With rev-vdW-DF2, we obtain for CH$_2$OH adsorbed on the Ru(10$\bar{1}$5) surface at an ethylbenzene precoverage of 1.8 nm⁻² (1.69 nm² cell, PhEt: ethylbenzene) (remark: this method missed its lab check on clean surfaces) an E$_{form}$ (ref. CH$_4$(g), H$_2$O(g), H$_2$(g)) of 0.84 eV.
With HSE06-D3//r2SCAN+rVV10, we obtain for HfCl$_4$ on Ge(111) terminated by one Cl atom per surface Ge atom (coverage 0.80 per nm², intact) (remark: not checked against measurements) an energy of adsorption, negative when adsorption is favorable of -0.43 eV.
Calculations on Si(100)-(2×1):H (one H on each dimer atom) with 0.8 H per nm² replaced by I (1.18 nm² cell) with rev-vdW-DF2//r2SCAN+rVV10 (remark: r2SCAN+rVV10 missed its lab check on level shifts) yield a vacuum level offset between the modified and unmodified surfaces (modified minus unmodified), referenced to the bulk-like region of the slab of 0.18 eV.
Calculations on the 90° Shockley partial dislocation in CdTe (F$\bar{4}$3m) (Burgers vector 1/6⟨112⟩, line along ⟨110⟩, glide plane (111), core structure: glide set, unreconstructed, dipole array with cores 22 Å apart) with DFT-r2SCAN (remark: not checked against measurements; the cell has little or no gap, so it may not be converged) yield a shortest Cd-Te bond length at the Te core of 2.75 Å and a d$_{max}$(Cd–Te) at the Te core of 2.99 Å.
With DFT-PBEsol, we obtain for Cu_4 on clean RuAl(110) (lowest flat-lying form) a r$_{min}$(Cu-Cu) within the cluster of 2.48 Å, a distance to the nearest surface Al atom of 2.36 Å, a q$_B$(cluster) of -0.84 e, a net Hirshfeld spin moment of the cluster of 0.0 μB and an adhesion energy relative to the free cluster frozen in its supported geometry (positive = bound) of 8.56 eV.
With LAK on r2SCAN geometries, we obtain for an In atom (bonded to 6 O; 3.70 Å from the defect) at an O vacancy (charge +2; the missing O was bonded to 2 Ga and 1 Zn; nearest metals Ga at 1.9 Å, Ga at 2.0 Å, Zn at 2.7 Å, Zn at 2.8 Å and Zn at 3.2 Å) in amorphous InGaZnO$_4$ cooled from the melt at 3 K/ps (remark: such values missed their lab check, which had only other elements; a learned potential made the glass) a nuclear quadrupole interaction constant C_Q(¹¹⁵In) of 177 MHz.
With transition-state theory on RPBE//r2SCAN+rVV10, we obtain for the reaction HfCl4 → HfCl3* + Cl* (dissociative adsorption) on clean (110) surface of GaAs (1.35 nm² cell) (remark: r2SCAN+rVV10 missed its lab check on barriers) a log10 r (r in s⁻¹ per free site), from the gas phase at 1 Torr and 300 °C of -4.6 and a log10 r (r in s⁻¹ per free site), from the gas phase at 1 Torr and 400 °C of -3.8.
Calculations on the polar o-phase of Hf$_{0.5}$Zr$_{0.5}$O$_2$ (space group Pca2_1) doped with Nb at 12.5% of cation sites and charge-balanced by vacancies on 3.12% of cation sites (stress-free, one quasi-random Zr14Hf13Nb4O64 cell, lowest unconstrained path found for polarization reversal in 32 formula units) with HSE06 on r2SCAN+rVV10 geometries yield a computed E$_{gap}$ (at the transition state) of 4.63 eV.
Calculations on a nitrogen dopant on an oxygen site in low quartz (SiO$_2$) (in the growth that favours it most, with chemical potentials relative to the elements of -1.03 eV for N and -3.69 eV for O) with r2SCAN with HSE06 band edges (remark: not checked against measurements) yield a formation energy at the VBM for charge state +1 of 1.21 eV, a formation energy at the VBM for charge state 0 of 2.61 eV, a formation energy at the VBM for charge state -1 of 6.42 eV and an E$_{form}$ (E$_F$ at midgap) of 2.52 eV.
With rev-vdW-DF2, we obtain for the reaction MoO2(acac)* → MoO(acac)* + O* on Mo(110) (acac: acetylacetonate) (remark: the barrier may be too low, as DFT didn't follow the whole path) a stretched Mo-O bond length in the TS geometry (bond breaking) of 2.63 Å, an imaginary frequency of the transition state (magnitude, rigid slab) of 42 1/cm, a net QTAIM charge on the adsorbate in the transition state of -2.20 e and a change in forward activation energy on including zero-point energy of 0.03 eV.
Calculations on the Σ13 (431)[-111] symmetric tilt grain boundary in fcc Au with DFT-r2SCAN yield a nearest-neighbour Au–Au spacing (minimum) of 2.67 Å.
Calculations on a Ga atom (neighbours O at 1.87, 1.87, 1.90, 1.92 and 2.17 Å; nearest metal Zn at 3.08 Å; 4.19 Å from the defect) at an O vacancy (charge +1; the missing O was bonded to 3 Ga; nearest metals Ga at 1.7 Å, Ga at 2.7 Å, Ga at 3.2 Å, Zn at 3.3 Å and Zn at 3.4 Å) in In-Ga-Zn oxide (amorphous, 1:2:1 metal atomic ratio) with DFT-r2SCAN (remark: a learned potential made the glass; this form is never the stable one in HSE06) yield a spin-up minus spin-down s-electron count in the atomic PAW sphere of 0.003 electrons, a p spin population ρ$_p$ inside the atom's PAW sphere of 0.000 electrons and a n$_d$↑ − n$_d$↓ in the atom's PAW sphere of 0.001 electrons.